Relaxed structures from a DFT study of CO adsorbed on bare tetragonal SrTiO3(001), TiO2-ended

They can include metastable forms and reference structures, such as a clean host or a free molecule. Learned potentials proposed many of the starting structures, and made any amorphous part.

A slab (CO65Sr16Ti24), relaxed in r2SCAN+rVV10 with the first 40 atoms held:
106
Lattice="11.0046 0 0 0 11.0046 0 0 0 25" pbc="T T F"
O 1.368 1.44 5.019
O 4.113 1.425 5.011
O 6.871 1.44 5.019
O 9.615 1.425 5.011
O 1.376 4.192 5.007
O 4.133 4.176 5
O 6.878 4.192 5.007
O 9.636 4.176 5
O 1.368 6.943 5.019
O 4.113 6.928 5.011
O 6.871 6.943 5.019
O 9.615 6.928 5.011
O 1.376 9.694 5.007
O 4.133 9.679 5
O 6.878 9.694 5.007
O 9.636 9.679 5
Ti 2.747 2.672 5.094
Ti 8.249 2.672 5.094
Ti 5.495 5.42 5.092
Ti 10.997 5.42 5.092
Ti 2.747 8.175 5.094
Ti 8.249 8.175 5.094
Ti 5.495 10.922 5.092
Ti 10.997 10.922 5.092
Sr -0.001 2.709 6.84
Sr 5.502 2.709 6.84
Sr 2.739 5.46 6.839
Sr 8.241 5.46 6.839
Sr -0.001 8.211 6.84
Sr 5.502 8.211 6.84
Sr 2.739 10.963 6.839
Sr 8.241 10.963 6.839
O 5.492 0.015 6.94
O 10.994 0.015 6.94
O 2.755 2.787 6.94
O 8.258 2.787 6.94
O 5.492 5.518 6.94
O 10.994 5.518 6.94
O 2.755 8.29 6.94
O 8.258 8.29 6.94
O 9.598 4.159 8.848
O 1.392 1.373 8.927
O 9.647 1.397 8.936
Ti 2.752 2.74 8.915
Ti 8.243 2.744 8.879
O 1.357 4.131 8.905
O 6.847 4.12 8.93
O 4.104 4.162 8.908
Ti 5.482 5.486 8.866
Ti 10.981 5.468 8.864
O 4.144 6.913 8.893
O 6.895 6.876 8.918
O 9.648 6.915 8.924
Ti 2.752 8.245 8.881
Ti 8.253 8.243 8.864
O 1.365 9.623 8.892
O 6.866 9.629 8.914
O 4.107 9.667 8.872
O 9.611 9.658 8.9
Ti 0.005 10.982 8.865
Ti 5.485 10.966 8.918
O 4.152 1.407 8.983
O 6.883 1.362 9.012
O 1.391 6.881 8.982
Sr 2.697 0.034 10.845
Sr 11.001 2.718 10.828
Sr 2.738 5.465 10.808
Sr 8.194 5.514 10.82
Sr 5.534 8.2 10.816
Sr 10.962 8.266 10.811
Sr 8.336 11.002 10.803
O 2.743 2.839 10.903
Sr 5.459 2.791 10.882
O 8.336 2.852 10.859
O 10.912 5.41 10.862
O 5.455 5.554 10.872
O 8.27 8.305 10.878
O 2.865 8.36 10.887
O 0.042 10.931 10.87
O 5.425 10.801 11.002
O 1.339 6.872 12.614
Ti 10.95 0.017 12.703
O 4.117 1.282 12.702
O 6.958 1.385 12.673
O 9.657 1.357 12.726
O 1.359 1.453 12.701
Ti 8.295 2.866 12.666
O 6.878 4.125 12.749
Ti 5.446 5.511 12.703
Ti 10.896 5.492 12.665
O 6.949 6.88 12.748
Ti 2.6 8.11 12.686
Ti 8.272 8.172 12.699
Ti 5.865 0.022 12.813
Ti 2.54 2.878 12.81
O 4.13 4.225 12.788
O 9.656 6.877 12.794
O 9.744 9.606 12.815
O 9.64 4.125 12.892
O 1.351 4.214 12.881
O 4.212 7.109 12.885
O 1.703 9.707 12.913
O 6.903 9.581 12.952
C 4.061 1.227 14.036
O 4.823 0.333 14.541
O 3.317 2.049 14.607

A slab (CO65Sr16Ti24, net moment 2 μB), relaxed in r2SCAN+rVV10 with the first 40 atoms held:
106
Lattice="11.0046 0 0 0 11.0046 0 0 0 25" pbc="T T F"
O 1.368 1.44 5.019
O 4.113 1.425 5.011
O 6.871 1.44 5.019
O 9.615 1.425 5.011
O 1.376 4.192 5.007
O 4.133 4.176 5
O 6.878 4.192 5.007
O 9.636 4.176 5
O 1.368 6.943 5.019
O 4.113 6.928 5.011
O 6.871 6.943 5.019
O 9.615 6.928 5.011
O 1.376 9.694 5.007
O 4.133 9.679 5
O 6.878 9.694 5.007
O 9.636 9.679 5
Ti 2.747 2.672 5.094
Ti 8.249 2.672 5.094
Ti 5.495 5.42 5.092
Ti 10.997 5.42 5.092
Ti 2.747 8.175 5.094
Ti 8.249 8.175 5.094
Ti 5.495 10.922 5.092
Ti 10.997 10.922 5.092
Sr -0.001 2.709 6.84
Sr 5.502 2.709 6.84
Sr 2.739 5.46 6.839
Sr 8.241 5.46 6.839
Sr -0.001 8.211 6.84
Sr 5.502 8.211 6.84
Sr 2.739 10.963 6.839
Sr 8.241 10.963 6.839
O 5.492 0.015 6.94
O 10.994 0.015 6.94
O 2.755 2.787 6.94
O 8.258 2.787 6.94
O 5.492 5.518 6.94
O 10.994 5.518 6.94
O 2.755 8.29 6.94
O 8.258 8.29 6.94
O 9.603 4.152 8.847
O 1.386 1.375 8.929
O 9.642 1.389 8.941
Ti 2.751 2.743 8.917
Ti 8.244 2.748 8.881
O 1.363 4.133 8.906
O 6.851 4.124 8.933
O 4.11 4.154 8.908
Ti 5.481 5.488 8.868
Ti 10.98 5.472 8.867
O 4.137 6.905 8.893
O 6.889 6.879 8.921
O 9.643 6.908 8.926
Ti 2.752 8.246 8.883
Ti 8.252 8.247 8.867
O 1.368 9.625 8.892
O 6.87 9.634 8.914
O 4.112 9.659 8.874
O 9.617 9.652 8.9
Ti 0.005 10.984 8.867
Ti 5.486 10.97 8.919
O 4.145 1.4 8.984
O 6.878 1.366 9.015
O 1.387 6.884 8.984
Sr 2.698 0.034 10.847
Sr 11.001 2.722 10.83
Sr 2.734 5.463 10.808
Sr 8.194 5.518 10.821
Sr 5.535 8.203 10.814
Sr 10.96 8.264 10.811
Sr 8.335 11.003 10.803
O 2.745 2.84 10.907
Sr 5.457 2.791 10.883
O 8.337 2.854 10.862
O 10.912 5.407 10.866
O 5.452 5.555 10.875
O 8.271 8.308 10.881
O 2.865 8.358 10.889
O 0.043 10.926 10.873
O 5.424 10.8 11.007
O 1.337 6.872 12.615
Ti 10.947 0.02 12.705
O 4.119 1.286 12.706
O 1.361 1.45 12.703
O 6.959 1.384 12.674
O 9.658 1.354 12.725
Ti 8.29 2.87 12.668
Ti 5.441 5.517 12.704
Ti 10.895 5.49 12.668
O 6.949 6.88 12.747
Ti 2.599 8.109 12.688
Ti 8.273 8.173 12.702
Ti 5.864 0.022 12.816
Ti 2.54 2.876 12.813
O 6.879 4.125 12.751
O 4.13 4.228 12.793
O 9.653 6.874 12.792
O 9.749 9.603 12.82
O 9.641 4.121 12.897
O 1.351 4.212 12.881
O 4.214 7.111 12.89
O 1.715 9.706 12.92
O 6.904 9.581 12.955
C 4.061 1.228 14.04
O 4.822 0.334 14.544
O 3.316 2.049 14.611

A slab (CO65Sr16Ti24, net moment 2 μB), relaxed in r2SCAN+rVV10 with the first 40 atoms held:
106
Lattice="11.0046 0 0 0 11.0046 0 0 0 25" pbc="T T F"
O 1.368 1.44 5.019
O 4.113 1.425 5.011
O 6.871 1.44 5.019
O 9.615 1.425 5.011
O 1.376 4.192 5.007
O 4.133 4.176 5
O 6.878 4.192 5.007
O 9.636 4.176 5
O 1.368 6.943 5.019
O 4.113 6.928 5.011
O 6.871 6.943 5.019
O 9.615 6.928 5.011
O 1.376 9.694 5.007
O 4.133 9.679 5
O 6.878 9.694 5.007
O 9.636 9.679 5
Ti 2.747 2.672 5.094
Ti 8.249 2.672 5.094
Ti 5.495 5.42 5.092
Ti 10.997 5.42 5.092
Ti 2.747 8.175 5.094
Ti 8.249 8.175 5.094
Ti 5.495 10.922 5.092
Ti 10.997 10.922 5.092
Sr -0.001 2.709 6.84
Sr 5.502 2.709 6.84
Sr 2.739 5.46 6.839
Sr 8.241 5.46 6.839
Sr -0.001 8.211 6.84
Sr 5.502 8.211 6.84
Sr 2.739 10.963 6.839
Sr 8.241 10.963 6.839
O 5.492 0.015 6.94
O 10.994 0.015 6.94
O 2.755 2.787 6.94
O 8.258 2.787 6.94
O 5.492 5.518 6.94
O 10.994 5.518 6.94
O 2.755 8.29 6.94
O 8.258 8.29 6.94
Ti 10.995 -0.001 8.889
O 1.416 1.349 8.858
O 4.165 1.425 8.873
O 6.911 1.352 8.892
O 9.668 1.424 8.901
Ti 2.741 2.723 8.879
Ti 8.247 2.732 8.873
O 6.846 4.101 8.927
O 9.595 4.167 8.942
Ti 5.492 5.497 8.876
Ti 10.991 5.497 8.877
O 1.41 6.846 8.874
O 4.161 6.916 8.889
O 6.908 6.858 8.872
O 9.668 6.928 8.884
Ti 2.741 8.23 8.871
Ti 8.245 8.228 8.882
O 1.345 9.607 8.943
O 4.095 9.671 8.948
Ti 5.491 11.002 8.886
O 1.352 4.094 8.981
O 4.085 4.16 8.99
O 6.843 9.623 8.98
O 9.602 9.687 8.992
Sr 5.54 2.78 10.824
Sr 2.734 5.566 10.848
Sr 2.743 10.926 10.799
Sr 8.234 0.014 10.867
O 5.427 0.149 10.921
O 0.096 0.153 10.917
O 8.248 2.7 10.88
Sr 10.933 2.781 10.852
Sr 8.238 5.469 10.861
O 5.538 5.559 10.868
O 10.993 5.569 10.868
Sr 0 8.249 10.864
O 2.752 8.181 10.857
Sr 5.468 8.243 10.862
O 8.25 8.176 10.871
O 2.755 2.539 10.953
Ti 8.177 2.765 12.712
Ti 2.762 2.947 12.711
O 4.187 4.048 12.727
O 1.371 4.076 12.73
Ti 10.935 5.524 12.686
Ti 5.508 5.582 12.688
Ti 8.252 8.17 12.675
Ti 2.678 8.253 12.693
O 1.387 9.613 12.691
O 4.161 9.617 12.695
O 6.894 9.649 12.72
O 9.629 9.658 12.709
Ti 5.569 10.879 12.73
Ti 10.887 10.95 12.73
O 6.826 1.406 12.84
O 9.738 1.406 12.845
O 6.922 4.138 12.765
O 9.65 4.161 12.751
O 4.156 6.828 12.806
O 1.406 6.852 12.812
O 6.899 6.893 12.831
O 9.649 6.919 12.825
O 1.662 1.233 13.393
O 3.863 1.228 13.398
C 2.76 0.695 13.984
O 2.756 10.939 14.91

A slab (O64Sr16Ti24), relaxed in r2SCAN+rVV10 with the first 40 atoms held:
104
Lattice="11.0046 0 0 0 11.0046 0 0 0 25" pbc="T T F"
O 1.368 1.44 5.019
O 4.113 1.425 5.011
O 6.871 1.44 5.019
O 9.615 1.425 5.011
O 1.376 4.192 5.007
O 4.133 4.176 5
O 6.878 4.192 5.007
O 9.636 4.176 5
O 1.368 6.943 5.019
O 4.113 6.928 5.011
O 6.871 6.943 5.019
O 9.615 6.928 5.011
O 1.376 9.694 5.007
O 4.133 9.679 5
O 6.878 9.694 5.007
O 9.636 9.679 5
Ti 2.747 2.672 5.094
Ti 8.249 2.672 5.094
Ti 5.495 5.42 5.092
Ti 10.997 5.42 5.092
Ti 2.747 8.175 5.094
Ti 8.249 8.175 5.094
Ti 5.495 10.922 5.092
Ti 10.997 10.922 5.092
Sr -0.001 2.709 6.84
Sr 5.502 2.709 6.84
Sr 2.739 5.46 6.839
Sr 8.241 5.46 6.839
Sr -0.001 8.211 6.84
Sr 5.502 8.211 6.84
Sr 2.739 10.963 6.839
Sr 8.241 10.963 6.839
O 5.492 0.015 6.94
O 10.994 0.015 6.94
O 2.755 2.787 6.94
O 8.258 2.787 6.94
O 5.492 5.518 6.94
O 10.994 5.518 6.94
O 2.755 8.29 6.94
O 8.258 8.29 6.94
O 9.501 4.273 8.781
O 1.465 1.264 8.9
O 4.268 1.498 8.865
O 9.731 1.5 8.932
Ti 8.272 2.684 8.895
O 1.256 4.053 8.902
O 4.022 4.269 8.881
Ti 5.474 5.44 8.884
Ti 10.963 5.404 8.888
O 6.964 6.828 8.912
O 4.226 7.022 8.861
O 9.717 7.017 8.924
Ti 2.759 8.178 8.917
Ti 8.247 8.222 8.88
O 1.26 9.527 8.88
O 6.783 9.573 8.877
O 4.015 9.769 8.862
O 9.523 9.757 8.886
Ti 0.028 10.928 8.889
Ti 5.447 10.94 8.904
O 6.991 1.325 8.989
Ti 2.764 2.674 8.965
O 6.762 4.074 8.95
O 1.476 6.808 9.013
O 2.801 2.724 10.777
O 8.414 2.914 10.84
O 10.84 5.364 10.847
Sr 0.117 2.674 10.946
Sr 5.402 2.794 10.931
Sr 2.724 5.309 10.929
Sr 8.203 5.538 10.872
O 5.412 5.58 10.859
Sr 5.551 8.22 10.892
Sr 10.929 8.244 10.885
O 8.223 8.338 10.865
O 2.894 8.386 10.888
O 0.018 10.91 10.873
O 5.415 10.902 10.884
Sr 8.317 10.978 10.877
Sr 2.723 0.067 10.999
O 6.943 1.438 12.598
Ti 8.278 2.885 12.643
O 1.307 6.829 12.56
Ti 10.958 0.061 12.733
Ti 5.706 0.169 12.703
O 9.633 1.356 12.715
O 6.894 4.144 12.699
O 1.314 4.151 12.746
Ti 10.967 5.356 12.675
Ti 5.435 5.529 12.708
O 6.884 6.883 12.742
O 9.588 6.89 12.74
Ti 2.561 8.065 12.679
Ti 8.282 8.194 12.72
O 1.321 1.307 12.772
O 4.181 4.184 12.802
O 9.612 9.612 12.833
O 4.138 1.106 12.918
O 4.154 7.046 12.908
O 1.596 9.592 12.916
O 6.669 9.61 12.911
O 9.611 4.122 12.988
Ti 2.75 2.679 13.288
O 2.697 2.741 14.901
